Simulation summary

At the r2SCAN with semicore states level, an O atom (bonded to 2 In and 1 Zn at 1.90 to 2.11 Å) in low-density a-InGaZnO4 (ρ = 4.75 g/cm³) (quenched, defect-free, sample ID 1) (remark: such values missed their lab check; a learned potential made the glass) shows a ¹⁷O quadrupole coupling C_Q (eQV_zz/h) of 5.36 MHz.